Computed values

| formula | case | theory | remark | result |
|---|---|---|---|---|
| amorphous InGaZnO4 with a low mass density of 5.24 g cm⁻³ | Zn atom (bonded to 5 O; to 4 O without the defect; 3.97 Å from the defect) at an O vacancy holding one H (charge -1; as H on metal; the missing O was bonded to 1 In, 2 Ga and 1 Zn; nearest metals Zn at 1.6 Å, In at 2.0 Å, Ga at 2.3 Å, In at 3.2 Å and Ga at 3.4 Å) | DFT (r2SCAN) | such values missed their lab check; a learned potential made the glass; it may ionize in a larger cell; metals trap two of the electrons, and in HSE06 such forms are almost never as stable as charge +1 | quadrupole coupling C_Q of ⁶⁷Zn 15.0 MHz; field-gradient asymmetry η 0.84 |
| dissociation of adsorbed Al(C2H5)Cl into Al(C2H5)* and Cl* on Al-terminated Al3Ta(110) | - | RPBE//rev-vdW-DF2 | no saddle was found on the path; the top lies below the separated reactants or products | energy of the proposed path's top above the adsorbed reactant 0.31 eV |